Calculations on Pd3In (space group Pm-3m) with DFT (r2SCAN) yield a lattice parameter a of 4.005 Å, a crystal density of 11.22 g/cm^3, an average nearest-neighbor distance of 2.832 Å and a mean separation ⟨d⟩ between palladium and its 12 closest neighbors of 2.832 Å.